formula	case	theory	remark	¹⁷O NMR quadrupolar coupling parameter C_Q [MHz]
low-density a-InGaZnO$_{4}$ model with ρ = 5.53 g·cm⁻³	O atom (bonded to 1 In, 1 Ga and 2 Zn at 1.84 to 2.34 Å), defect-free quenched configuration #2	r2SCAN with semicore states	such values missed their lab check; a learned potential made the glass	3.62